DFT results

| Formula | Space group | System | Functional | Remark | Result | experiment |
|---|---|---|---|---|---|---|
| CoFe | Pnma | - | PBEsol | - | theoretical density 8.727 g/cc; average nearest-neighbor distance ⟨dNN⟩ 2.352 Å; unit-cell edge length a 4.482 Å; unit-cell edge length b 4.067 Å; unit-cell edge length c 4.793 Å; average of the 11 shortest interatomic distances from the Fe site 2.491 Å | CoFe (wairauite, Pm-3m): density = 8.2 g/cm³ |
| Ti2RuO6 | P312 | +1.5% biaxial strain in the (0001) plane | mBEEF | - | magnetic moment per atom 0.22 μB per atom | - |
| TiKRbCl6 | I-4 | - | HLE16 | doubtful | electron effective mass 4.70 m_e | - |
| Li2Ba2SbBi | P-6m2 | - | WC | - | hole eff. mass (directional harmonic avg.) 0.175 m_e | - |
| Sc2GeO5 | C2/c | +2% uniaxial strain along [010], other dimensions held | PET-OMat-S (machine-learned potential) | - | ΔE vs. the undeformed cell 3.688 meV atom⁻¹; uniaxial stress (tension positive) 4.452 GPa | - |
| Mo2TiWO8 | Cm | - | PET-OMat-S (machine-learned potential) | - | Hill-averaged shear modulus GH 49.54 GPa; VRH-averaged elastic modulus E 134.0 GPa; polycrystalline Poisson's ratio ν (Hill average) 0.352; aggregate compressional wave velocity VP 6.277 km/s; polycrystalline shear wave velocity 2.996 km/s; θD from the mean sound velocity 417.9 K | - |
| Al2CrNb3Ge2 | P3m1 | - | PBEsol | not the ground state | D(E) averaged from about 0.2 eV below to about 0.2 eV above EF 0.735 states/eV per atom; spin polarisation near the Fermi level 15.92 %; max. atomic spin moment ms 1.342 μB | - |
| SO2 | Aea2 | at 3 GPa | EV93 | - | electron effective mass 2.15 m_e | - |